Calculated properties

formula & space group & functional & magnetic moment per atom [Bohr magnetons per atom] \\
\hline
Na3Li2SrNbNiAs4 & Pm & r2SCAN+rVV10 & 0.00 \\